compound; space group; case; functional; remark; net spin moment [μB/atom]; experiment
LiMgLa2Co2Si4; C222; -; r²SCAN; -; 0.3; -
Ti3Cu; Pm-3m; lattice fixed to that of Zr3Cu; LDA; -; 0.0; -
Mn2Rh3Ge; P6_3/mmc; -; LDA; not the ground state; 1.4; -
VNbGe2; P-6m2; at 5 GPa; PBEsol+SOC; -; 0.4; -
Mn4CuGaC2; P-6m2; -; BEEF-vdW; -; 1.1; -
Pt7Ni3; C2/m; spins alternating (010) planes; PBEsol; -; 0.0; -
SbTiO3; R3m; -; r²SCAN; -; 0.2; -
U3Si2C2; I4/mmm; -; HSE06; -; 0.7; -
VNiBi; P6_3/mmc; -; rMS-RPBEl; not the ground state; 0.7; -
Co3AsO8; R-3m; at p = 20 GPa; r2SCAN-L; -; 0.2; -
RbV2S2O; P4/mmm; lattice fixed to that of CsV2S2O; HSE06; -; 0.0; -
Mn2SnPb3; Fmm2; under biaxial strain of +1.2% in the (001) plane; r²SCAN; -; 1.2; -
PtFe6Ni7; P4/mmm; at p = 4.5 GPa; BEEF-vdW; -; 1.5; -
TiMoCo3Pt3; P-4m2; -; PBEsol+SOC; -; 0.3; -
BaCr2O5; Pmmn; -; r2SCAN+rVV10; -; 0.0; -
Ca4Mn3Zn; Pmm2; at p = 3 GPa; PBEsol; -; 1.2; -
UPd2Sn2; I4/mmm; -; LDA; -; 0.0; -
HfMnCrO6; P312; lattice fixed to that of TiMnCrO6; PBEsol; -; 0.6; -
RbIrSbO6; P312; under +1.8% shear between [11-20] and [0001]; vdW-DF-C09; -; 0.2; -
CoSnO3; R-3; -1% [0001] uniaxial strain; BEEF-vdW; -; 0.6; -
HfPdFeGa; I-4m2; under +2.4% shear between [001] and [110]; r²SCAN; -; 0.0; -
Cu2CoGaSe4; Fmm2; spins 120° spiral; PBEsol; -; 0.0; -
layered LiCrO2; R-3m; +1.6% [0001] uniaxial strain; WC; not the ground state; 0.8; -
Co2PtSiO4; Fmm2; -; r²SCAN; -; 0.8; -
tetragonal Sr3Ru2O7; -; under biaxial strain of +2% in the (110) plane; r2SCAN+D3(BJ); -; 0.3; -
NpAsS; P4/nmm; under biaxial strain of +1.5% in the (001) plane; r²SCAN; -; 1.3; -
MoRu6Co3; P3m1; +3% biaxial strain in the (10-10) plane, other dimensions held; PBEsol; -; 0.4; -
cubic LaFeO3; Pm-3m; -; r²SCAN; -; 0.8; LaFeO3 (orthorhombic perovskite, Pnma): saturation moment per atom = 0.0088 μB (single crystal, in a saturating field, weak ferromagnetic moment of canted antiferromagnet)
AgFeI4; C2; -; PBEsol; -; 0.0; -
CrFeIr2; Pmmm; +3% biaxial strain in the (001) plane; LDA; -; 0.5; -
high-temperature tetragonal La2NiO4; -; +4.5% [001] uniaxial strain; r²SCAN; not the ground state; 0.3; -
WCr2PtC; P4/mmm; +1% biaxial strain in the (001) plane; AM05; -; 0.0; -